{"formula": "Zn3CdMgSe5", "sg": "R3m, No. 160", "xc": "PBE+D3", "theoretical Eg [eV]": 1.12}
{"formula": "WN", "sg": "P63mc", "xc": "GGA-PBEsol", "remark": "doubtful: it includes the strain energy of another functional's geometry", "formation energy from the elements [eV atom⁻¹]": -0.23, "experimental value": "WN (δ, WC-type, P-6m2): formation enthalpy -24.5 kJ/mol, or -0.127 eV/atom (298 K)"}
{"formula": "manganese sulfide", "case": "(001) film, ca. 12 Å thick", "xc": "GGA-PBEsol", "remark": "not the ground state", "DOS near EF (about ±0.2 eV) [states/eV per atom]": 0.610, "spin polarisation of the electronic states near the Fermi level [%]": -24.14, "maximum site-projected spin moment [μ_B]": 3.970}
{"formula": "Al2GaInN4", "sg": "P-42m, No. 111", "xc": "r²SCAN", "theoretical maximum gap around the Fermi energy [eV]": 2.368, "theoretical energy separation between the highest filled and lowest empty states [eV]": 2.368}
{"formula": "Sn2HgAg5", "sg": "Pm, No. 6", "xc": "BLYP", "remark": "doubtful: it relaxed to a cell whose proportions differ from the given one's by over 8%", "DOS near EF (about ±0.4 eV) [states/eV per atom]": 0.334}
{"formula": "Al2NiRu", "sg": "Fm-3m, No. 225", "case": "Pt_Ni center, 1/8 substitution", "xc": "GGA-PBE", "ΔE_sub [eV]": -0.77}
{"formula": "LiSbTe2", "sg": "P-3m1, No. 164", "case": "(10-10) surface, film 11.1 angstroms in thickness", "xc": "GGA-PBEsol", "average nearest-neighbor distance ⟨dNN⟩ [angstrom]": 2.894, "slab thickness between the outermost nuclei [angstrom]": 9.794, "separation of the closest pair of atoms [angstrom]": 2.843}
{"formula": "NiCu2Al", "sg": "F-43m", "case": "(110) surface, 8.1 Å film", "xc": "GGA-PBE", "DOS near EF (about ±0.2 eV) [states/eV per atom]": 0.410}